SOGGA predicts that NbAg2 in P6/mmm has a density of states N(E) averaged over approximately EF ± 0.4 eV of 0.376 states/eV per atom.

TM predicts that a neutral missing In atom (next to 5 Ag and 6 In) in NiAg3In6 in P3m1 (cell size N_atoms = 30) has a density of states N(E) averaged over approximately EF ± 0.4 eV of 0.344 states/eV per atom.

r2SCAN predicts that C on the O site in α-dititanium trioxide (1 out of 24) has a length of lattice vector a of 5.088 Å, a lattice parameter c of 13.86 Å, an average nearest-neighbor distance at the 4-coordinate dopant site of 1.981 Å and a per-atom volume change ΔV/V0 of 0.306 %.

r²SCAN0 gives Sr4O2TeSe in Amm2 (remark: doubtful: it includes the strain energy of another functional's geometry) a ΔH_mix relative to Sr2OTe (Cmcm) and Sr2OSe (Cmcm) of 8.653 meV atom⁻¹.

r²SCAN+SOC predicts that a neutral O self-interstitial in Sr4TaTi3O12 in Im-3m (cell size N_atoms = 40) has a density of states N(E) averaged over approximately EF ± 0.4 eV of 0.018 states/eV per atom.

PBEsol predicts that P on the O site (2-fold site) in GdSeO3Cl in Pnma (1 out of 12) has a cell spin magnetic moment of 29 Bohr magnetons and a highest spin magnetic moment among all atomic sites of 6.857 Bohr magnetons.

PET-OMAD-S (machine-learned potential) gives Ti2MoAu in Fm-3m a B0 of 174 GPa.

MACE-MPA-0 (machine-learned potential) predicts that neutral antisite Rb on the Cs sublattice in CsRbLa2O4 in P-6m2 (vs. pure elements, 32 atoms/cell) has a defect formation energy of -0.09 eV.

r²SCAN+D3(BJ) gives a neutral F self-interstitial in VB2F8 in C2/m (vs. pure elements, 33 atoms/cell) a defect formation energy of -2.50 eV.

PET-OMat-S (machine-learned potential) predicts that neutral antisite Pd on the Sn sublattice (site 2 of 3) in Sr2PdCu3Sn4 in P-4m2 (vs. pure elements, 30 atoms/cell) has a defect formation energy of 0.17 eV.

WC predicts that PdPtCuAl in Fmmm has a density of states N(E) averaged over approximately EF ± 0.4 eV of 0.263 states/eV per atom.

LDA predicts that a neutral Ag-on-In antisite in AuAg6In2 in C2/m (36-atom cell) has a density of states N(E) averaged over approximately EF ± 0.4 eV of 0.279 states/eV per atom.